{"formula": "gallium monophosphide", "case": "substitutional O impurity at the P site, charge 0, spin 1/2, about C3v symmetry, nucleus: P with 4 Ga at 2.36 to 2.38 Å, 8.03 Å from the atom with the most spin, mean of 6 alike", "xc": "PBEsol on HSE06 geometries", "remark": "the isotropic part lacks core polarization; in a test radical the isotropic part was over 25% off the all-electron value", "isotropic hfcc a(³¹P) [MHz]": 12.0, "b(³¹P) (A∥ = a + 2b) [MHz]": 1.07}
{"formula": "gaseous Ta(NEtMe)", "case": "name: (ethylmethylamido)tantalum", "xc": "r2SCAN-D4//ωB97X-D3(BJ)", "remark": "not checked against measurements; a ground state's spin is unsure", "adiabatic ionization energy (rearranged cation) [eV]": 6.25}
{"formula": "polar orthorhombic (space group No. 29, Pca2_1) ZrO2 containing Nb on 12.5% of cation sites and compensating cation-site vacancies on 3.12% of cation sites", "case": "stress-free, one quasi-random Zr27Nb4O64 cell, single domain, axis 1 the long one and 3 along the polarization as counted from fluorite", "xc": "DFT-r2SCAN", "remark": "not checked against measurements", "e33 [C/m2]": -1.86, "e31 [C/m2]": -3.34, "e32 [C/m2]": -2.59, "e15 [C/m2]": -0.45, "e24 [C/m2]": 0.55}
{"formula": "thermal decomposition of gaseous Pt(PF3)4 to solid platinum and 4 PF3(g)", "xc": "RPBE//rev-vdW-DF2", "remark": "this method missed its lab check, putting depositions too far uphill", "electronic energy of reaction [eV]": 1.50, "ΔrG at 200 °C, pi = 1 bar for every gas [eV]": -1.04, "ΔrG at 300 °C, pi = 1 bar for every gas [eV]": -1.52, "ΔrG at 400 °C, pi = 1 bar for every gas [eV]": -1.98}
{"formula": "aluminum- and tantalum-doped TiO2 anatase (1 Al and 1 Ta in place of titanium in 16 formula units)", "case": "lowest arrangement found, stress-free, space group Pmm2, the ideal anatase cell's axes a ≤ b", "xc": "DFT-PBEsol", "remark": "not checked against measurements", "unit cell parameter a [angstrom]": 3.770, "lattice parameter b [angstrom]": 3.771, "c-axis lattice constant [angstrom]": 9.568, "Vf.u. [Å^3]": 34.01}
{"formula": "amorphous In-Ga-Zn oxide (In:Ga:Zn = 1:3:2)", "case": "O atom (bonded to 2 Ga and 1 Zn; 3.28 Å from the defect) at interstitial H (charge +1; as a hydroxyl; nearest metals Ga at 2.4 Å, In at 2.7 Å, In at 2.7 Å, Ga at 3.0 Å and Zn at 3.3 Å)", "xc": "LAK on r2SCAN geometries", "remark": "such values missed their lab check; a learned potential made the glass", "nuclear quadrupole coupling constant C_Q of ¹⁷O [MHz]": 4.92}
{"formula": "V_S–P_S vacancy–substitution complex, coplanar, in isolated monolayer 2H-MoS2", "xc": "rev-vdW-DF2", "remark": "such values missed their lab check", "(-1/-2) thermodynamic transition level above the valence band edge [eV]": 2.49, "(-1/-2) thermodynamic transition level below the conduction band edge [eV]": -0.77, "(-1/-2) charge transition level relative to the vacuum level [eV]": -3.67}
{"formula": "gaseous SBr", "case": "name: sulfur monobromide", "xc": "CCSD(T)//ωB97X-D3(BJ)", "remark": "not checked against measurements", "vertical ionization energy [eV]": 9.43, "EA_vert [eV]": 2.38, "adiabatic electron affinity (AEA) [eV]": 2.53, "negative-ion vertical detachment energy [eV]": 2.59}
{"formula": "bare Si(100) in the p(2×2) buckled-dimer reconstruction", "case": "Zr atom (bonded to 4 N, and to 2 Si of the surface) of intact adsorbed Zr(NMe2)4, coverage 0.85 per nm²", "xc": "r2SCAN on r2SCAN+rVV10 geometries", "remark": "less sure, as electrons probably drifted into a level that the hole pulls down", "atoms-in-molecules (AIM) charge on Zr with the core vacancy present and its charge counted [e]": 1.95, "screening electrons gained by the adsorbate with the core hole (Bader count, which overstates charge transfer)": 0.67}
{"formula": "amorphous InGaZnO4", "case": "O atom (neighbours Ga at 1.86 Å (which has 4 O), Ga at 1.88 Å (4 O), In at 2.20 Å (5 O); 2.41 Å from the defect) at an O vacancy (charge +2; the missing O was bonded to 2 Ga and 1 Zn; nearest metals Ga at 1.6 Å, Zn at 1.9 Å, Zn at 2.5 Å, Ga at 2.8 Å and Zn at 3.1 Å)", "xc": "r2SCAN with a full core hole", "remark": "such values missed their lab check; a learned potential made the glass; includes a lasting rearrangement of the glass", "chemical shift of the O K absorption edge onset vs. the same atom with the defect absent [eV]": 1.02, "centre-of-gravity shift of the O K-edge absorption spectrum with respect to the same atom in the defect-free cell [eV]": 0.31}
{"formula": "amorphous In-Ga-Zn-O (In:Ga:Zn = 2:2:1)", "case": "O atom (bonded to 1 In, 2 Ga and 1 Zn; 3.85 Å from the defect) at interstitial H (charge +1; as a hydroxyl; nearest metals Zn at 2.5 Å, Zn at 2.6 Å, Ga at 2.7 Å, In at 2.7 Å and In at 2.9 Å)", "xc": "DFT-r2SCAN", "remark": "not checked against measurements; a learned potential made the glass; without the cell's charged background, about 0.2 eV higher per unit of positive charge; with the core hole its sign may differ", "O 1s BE shift (initial state only) vs. mean O BE of the defect-free film [eV]": 0.34, "ΔEB(O 1s, initial state) with respect to the same site in the defect-free cell [eV]": 0.11}
{"formula": "gaseous Rh(O2CH)3", "case": "name: tris(formato)rhodium", "xc": "ωB97X-D3(BJ)", "net Hirshfeld charge on the Rh atom [e]": 0.60, "Hirshfeld charge on each formato ligand [e]": -0.20}